According to phonons alone in r²SCAN, at 300 K, BeNiCoSi₂ [P3m1, No. 156] has an electron λ_mfp (300 K, r2SCAN) of 22.2 nm.